| compound | space group | theory | volume [A^3/atom] |
|---|---|---|---|
| Al3PAs2 | C2, monoclinic | r²SCAN+rVV10 | 21.9 |